First-principles data

We ran r²SCAN on Sc3Se2S2 (C2/m) and found that its density is 3.97 g/cm³, its energy above competing phases is 2 meV/atom and its states at Fermi level is 0.29 per eV per atom.
When Sr2(CN2)F2 (P-3m1, No. 164) is calculated with r2SCAN+rVV10, the density is 3.62 g/cm³, the energy above competing phases is 9 meV/atom and the cohesive energy is 5.69 eV/atom.
When Pd4AuBi (C2/m, No. 12) is calculated with the RPA on the bulk modulus (on r2SCAN's orbitals), the bulk modulus by the RPA is 156.9 GPa.
When Ag2S3 (C2/c, No. 15) is calculated with HSE06, the volume is 26.1 Å³/atom.
We ran r²SCAN on Y3Ni3Ga8 (51-2) (Cm, No. 8) (spin-unpolarized) and found that its surface energy is 1.19 J/m2.
When the (10-13) surface of ScZr2N3 (P-3m1) is calculated with r²SCAN, the surface energy is 1.97 J/m2.
We ran r²SCAN on SmMoFe11 (101) (Imm2, No. 44) and found that its surface energy is 2.16 J/m2.
We ran G0W0 with spin-orbit coupling on Ba4SnS5 (R-3m, No. 166) and found that its calculated band gap is 2.36 eV.